With r2SCAN+rVV10, we obtain for MgScCl$_{4}$ (P$\bar{3}$m1) (remark: the magnetic order is undecided) a maximum local moment m$_{max}$ of 0.52 μB, a μ$_{0M}$ of 0.00 T and a min(E$_{non}$-FM) − E$_{FM}$ of -1 meV per magnetic atom.

With r2SCAN, we obtain for the (021) surface plane of TaW$_{4}$C$_{5}$ (Amm2) a surface energy γ of 3.71 J/m^2.

Calculations on ScCr$_{3}$As$_{3}$ (C2/m) with r2SCAN+rVV10 yield a ρ$_{calc}$ of 5.65 g/cm^3, an energy above the convex hull of competing phases of 201 meV per atom, an E$_{coh}$ of 4.01 eV atom⁻¹ and a total DOS at the Fermi energy of 0.29 per eV per atom.

Calculations on HfCo$_{3}$ (R$\bar{3}$m) with r2SCAN yield an E$_{f}$ of -0.19 eV atom⁻¹.

Calculations on FeS (P$\bar{6}$2m) with r2SCAN+rVV10 yield a bulk elastic modulus of 98 GPa. When FeS (troilite, P-62c) is measured, the bulk modulus is 82 GPa (single crystal, diamond-anvil XRD).

With r2SCAN, we obtain for Sr$_{2}$TeO$_{5}$ (Pnma) a net magnetic moment μ of 0.00 μB per atom.

With r2SCAN+U, we obtain for Ni$_{3}$CoFeRuO$_{8}$ (R3m) a ρ$_{calc}$ of 5.85 g/cm^3.

With r2SCAN, we obtain for the (041) surface of MnFe2B2 (Cmmm) a work function of 4.52 eV.

Calculations on NiMoO$_{3}$ (Pnma) with r2SCAN+U yield a calculated direct gap E$_{g}$^dir of 0.79 eV.

Calculations on GdSc$_{3}$O$_{6}$ (P6$_{3}$/m) with r2SCAN yield a net magnetic moment μ of 0.00 μB per atom.

Calculations on Cu$_{2}$NbO$_{3}$ (P$\bar{1}$) with r2SCAN yield an E$_{f}$ of -1.77 eV atom⁻¹.

Calculations on Ba$_{2}$PaVO$_{6}$ (Fm$\bar{3}$m) with HSE06 yield a maximum local moment m$_{max}$ of 1.54 μB and a min(E$_{non}$-FM) − E$_{FM}$ of -4 meV per magnetic atom.